{"formula": "gas-phase reaction Ru(thd)2 → Ru(thd) + thd", "case": "thd: 2,2,6,6-tetramethyl-3,5-heptanedionato", "xc": "a collision-limit estimate on ωB97M(2)//PBE0-D3(BJ)", "remark": "not checked against measurements; a ground state's spin is unsure", "log10 of the upper limit to the high-pressure-limit rate constant (s⁻¹) at 200 °C": -29.0, "log10 of the upper limit to the high-pressure-limit rate constant (s⁻¹) at 300 °C": -20.1, "log10 of the upper limit to the high-pressure-limit rate constant (s⁻¹) at 400 °C": -13.8}